Simulation summary

| Crystal | System | Method | Remark | Result |
|---|---|---|---|---|
| deprotonation of aqueous [CeCl(H2O)7]³⁺ to give [CeCl(OH)(H2O)6]²⁺ and H⁺ | - | PBE0-D3(BJ)/SMD//B3LYP-D4 with 12 explicit outer waters | the same calculation in ωB97M-V/SMD missed its lab check; the method's mean absolute error on like measurements is 2.2 log units | pKa at 25 °C -0.3 |
| the aqueous equilibrium [Fe(H2O)6]²⁺ ⇌ [Fe(OH)(H2O)5]⁺ + H⁺ | - | r2SCAN-D4/SMD//B3LYP-D4 with 12 explicit outer waters | the same calculation in ωB97M-V/SMD missed its lab check; the method's mean absolute error on like measurements is 2.6 log units | pKa at 25 °C 4.3 |
| loss of H⁺ from [BF$_2$(OH)$_2$]⁻ to give [BOF$_2$(OH)]²⁻ in aqueous solution | - | ωB97M-V/SMD//B3LYP-D4 with no outer waters and a literature proton hydration energy | this method missed its lab check; the method's mean absolute error on like measurements is 4.1 log units | pKa at 25 °C 27.3; standard Gibbs energy of reaction at 25 °C 155.8 kJ/mol |
| reversible dissociation of NH$_2$OH(aq) to NH$_2$O⁻(aq) and H⁺(aq) | ligand, in any protonation state: hydroxylamine | LC-ωPBE-D3(BJ)/SMD//B3LYP-D4 with no outer waters and a literature proton hydration energy | the same calculation in ωB97M-V/SMD missed its lab check; the method's mean absolute error on like measurements is 3.8 log units | pKa at 25 °C 27.2 |
| ionization of [Sb(OH)$_5$(H$_2$O)] in water to its conjugate base [Sb(OH)$_6$]⁻ and H⁺ | - | ωB97M-V/SMD//B3LYP-D4 with 12 explicit outer waters | this method missed its lab check; the method's mean absolute error on like measurements is 1.6 log units | pKa at 25 °C 3.5; standard Gibbs energy of reaction at 25 °C 19.9 kJ/mol |
| the aqueous equilibrium C3H4NS⁺ ⇌ C3H3NS + H⁺ | ligand, in any protonation state: thiazole | r2SCAN-D4/SMD//B3LYP-D4 with 12 explicit outer waters | the method's mean absolute error on like measurements is 2.0 log units | pKa at 25 °C 0.3 |
| H⁺ release from aqueous [VO$_2$(H$_2$O)$_4$]⁺ yielding dissolved [VO(OH)$_3$] plus 2 H$_2$O | - | ωB97M-V/SMD//B3LYP-D4 with 12 explicit outer waters | this method missed its lab check; the method's mean absolute error on like measurements is 1.6 log units | pKa at 25 °C 1.1; standard Gibbs energy of reaction at 25 °C 6.1 kJ/mol |
| the aqueous equilibrium [Pd(NH3)(H2O)3]²⁺ ⇌ [Pd(NH3)(OH)(H2O)2]⁺ + H⁺ | - | ωB97M-V/SMD//B3LYP-D4 with 12 explicit outer waters | this method missed its lab check; the method's mean absolute error on like measurements is 1.6 log units | pKa at 25 °C 1.6; standard Gibbs energy of reaction at 25 °C 9.2 kJ/mol |
| the aqueous equilibrium C3H8NO2⁺ ⇌ C3H7NO2 + H⁺ | ligand, in any protonation state: L-alaninate | ωB97M-V/SMD//B3LYP-D4 with no outer waters and a literature proton hydration energy | this method missed its lab check; the method's mean absolute error on like measurements is 3.0 log units | pKa at 25 °C 1.1; standard Gibbs energy of reaction at 25 °C 6.3 kJ/mol |
| acid dissociation [Cu(C$_2$H$_7$O$_7$P$_2$)(H$_2$O)$_4$]⁺(aq) ⇌ [Cu(C$_2$H$_6$O$_7$P$_2$)(H$_2$O)$_3$](aq) + H$_2$O + H⁺(aq) | ligand, in any protonation state: 1-hydroxyethane-1,1-diphosphonate | PBE0-D3(BJ)/SMD//B3LYP-D4 with 12 explicit outer waters | the same calculation in ωB97M-V/SMD missed its lab check; the method's mean absolute error on like measurements is 2.2 log units; a structure keeps a stray imaginary mode | pKa at 25 °C -2.8 |
| loss of H⁺ from [Si(C$_6$H$_6$O$_7$)(OH)$_3$]⁻ to give [Si(C$_6$H$_5$O$_7$)(OH)$_3$]²⁻ in aqueous solution | ligand, in any protonation state: citrate | r2SCAN-D4/SMD//B3LYP-D4 with 12 explicit outer waters | the same calculation in ωB97M-V/SMD missed its lab check; the method's mean absolute error on like measurements is 2.6 log units | pKa at 25 °C 1.7 |
| aqueous equilibrium [WO2F(OH)2(H2O)]⁻ ⇌ [WO3F(OH)]²⁻ + H2O + H⁺ | - | ωB97M-V/SMD//B3LYP-D4 with no outer waters and a literature proton hydration energy | this method missed its lab check; the method's mean absolute error on like measurements is 4.1 log units | pKa at 25 °C 9.3; standard Gibbs energy of reaction at 25 °C 53.2 kJ/mol |
| the aqueous equilibrium [Cd(C6H5N3)(H2O)5]²⁺ ⇌ [Cd(C6H4N3)(H2O)5]⁺ + H⁺ | ligand, in any protonation state: benzotriazole | ωB97M-V/SMD//B3LYP-D4 with no outer waters and a literature proton hydration energy | this method missed its lab check; the method's mean absolute error on like measurements is 4.1 log units | pKa at 25 °C 3.6; standard Gibbs energy of reaction at 25 °C 20.7 kJ/mol |
| aqueous equilibrium [Ce(NH3)(H2O)8]⁴⁺ ⇌ [Ce(NH3)(OH)(H2O)7]³⁺ + H⁺ | - | ωB97M-V/C-PCM//B3LYP-D4 with no outer waters and a literature proton hydration energy | the same calculation in ωB97M-V/SMD missed its lab check | pKa at 25 °C -18.5 |
| [Ir(OH)(H$_2$O)$_5$]²⁺(aq) ⇌ [Ir(OH)$_2$(H$_2$O)$_4$]⁺(aq) + H⁺(aq) | - | ωB97M-V/SMD//B3LYP-D4 with 12 explicit outer waters plus a DLPNO-CCSD(T) correction found without them | the same calculation in ωB97M-V/SMD missed its lab check; the method's mean absolute error on like measurements is 1.9 log units | pKa at 25 °C 3.4 |
| reaction [Sr(NH$_3$)(H$_2$O)$_8$]²⁺ ⇌ [Sr(NH$_3$)(OH)(H$_2$O)$_5$]⁺ + 2 H$_2$O + H⁺ in aqueous solution | - | r2SCAN-D4/SMD//B3LYP-D4 with no outer waters and a literature proton hydration energy | the same calculation in ωB97M-V/SMD missed its lab check; the method's mean absolute error on like measurements is 4.0 log units | pKa at 25 °C 15.4 |